Simulation summary

We ran HSE06 on r2SCAN geometries on a Ga atom (bonded to 4 O; 3.30 Å from the defect) at interstitial H (charge -1; as H on metal; nearest metals Zn at 1.8 Å, In at 1.8 Å, In at 2.6 Å, In at 3.2 Å and Ga at 3.3 Å) in InGaZnO4 (amorphous) (remark: such values missed their lab check; a learned potential made the glass; usually not the lowest form at this charge; includes a lasting rearrangement of the glass) and found that its ⁷¹Ga quadrupole coupling constant (C_Q) is 23.0 MHz.
We ran HSE06 on an Al(Si) center in alpha-quartz silica in P3221, trigonal (charge-state-specific ground-state geometry) (remark: not checked against measurements) and found that its (+/0) defect level above the top of the valence band is 0.19 eV, its ∂(ε(+1/0) − E_VBM)/∂P is -2 meV/GPa and its ∂(E_CBM − ε(+1/0))/∂P is 107 meV/GPa.
We ran transition-state theory on r2SCAN+rVV10 on the reaction [C4H10O3P]H* + Hf(NEtMe)4 → [C4H10O3P]Hf(NEtMe)3* + HNEtMe (Hf(NEtMe)4 = tetrakis(ethylmethylamido)hafnium) at a full inhibitor layer of butylphosphonic acid (bound by BuPO3H2 → PC4H10O3* + ½ H2; 5.7 per nm²), less one molecule per cell, on pristine Ru(0001) (1.57 nm² periodic slab, gas held at 10 Pa) (remark: not checked against measurements; a chelated product may be lower; a product has no bond to the surface, and might desorb; the reference layer relaxed to a lower form; the separated products may be too high; with estimated vibrations) and found that its Arrhenius activation energy for desorption of the gaseous product at 250 °C is 0.95 eV, its log10 A (s⁻¹) for desorption of the gaseous product at 250 °C is 16.1 and its log10 of the desorption rate constant of the gaseous product in s⁻¹ at 250 °C is 7.0.
When the reaction OH(surface) + HCl(g) → Cl(surface) + H2O(g) on hydroxylated m-HfO2 (-111) surface, terminal OH density 2.3 nm⁻² and bridging OH density 2.3 nm⁻², following replacement of 1.5 OH nm⁻² by Cl (periodic surface cell, 1.31 nm² in area) is calculated with HSE06//r2SCAN+rVV10 (remark: not checked against measurements), the average reaction energy from zero to this coverage is -0.48 eV and the mean energy of reaction for raising the coverage from 0.8 per nm² to this value is -0.55 eV.
When the reaction Ru(tmm)(CO)3 → Ru(tmm)(CO)2* + CO* (Ru(tmm)(CO)3 = tricarbonyl(trimethylenemethane)ruthenium) at a full inhibitor layer of butanethiol (bound by BuSH → C4H9S* + ½ H2; 5.9 per nm²) on pristine Mo(110) (1.54 nm² of surface per supercell) is calculated with rev-vdW-DF2//r2SCAN+rVV10 (remark: not checked against measurements; from a constrained structure, not a true saddle; the inhibitors move aside, over an unknown barrier), the ΔE‡ relative to the separated reactants is 3.32 eV, the reaction barrier from the adsorbed state is 3.62 eV and the inhibitor-induced shift in transition-state energy (inhibited minus uninhibited surface, each at its best site) is 8.07 eV.
We ran transition-state theory on HSE06-D3(BJ)//r2SCAN+rVV10 on the reaction Si-H* + MoCl5 → Si-Cl* + MoHCl4 on Si(100)-(2×1), with one H on each dimer atom (1.18 nm² cell, gas at 10 Pa) (remark: r2SCAN+rVV10 missed its lab check on sticking probabilities) and found that its log10 of the site-normalised net rate (s⁻¹) at 150 °C, parallel reactions not considered is 1.8, its log10 of the site-normalised net rate (s⁻¹) at 250 °C, parallel reactions not considered is 1.4, its log10 of the site-normalised net rate (s⁻¹) at 350 °C, parallel reactions not considered is 1.1 and its log10 of the site-normalised net rate (s⁻¹) at 450 °C, parallel reactions not considered is 0.9.